Computed values

DFT-r2SCAN predicts that an O vacancy in amorphous Ga-Zn oxide (Ga:Zn = 2:1) (168-atom sample no. 8) (remark: a learned potential made the glass; not checked against measurements) has a mean energy over all O sites relative to the most stable form found, charge +2, each only locally relaxed of 1.96 eV and a SD of the energy distribution over all O sites, charge +2, each site only locally relaxed of 0.80 eV.